* GaAlB2P4 (Pmm2): DFT (PBE) (remark: doubtful: it includes the strain energy of another functional's geometry) formation energy per atom 0.30 eV/atom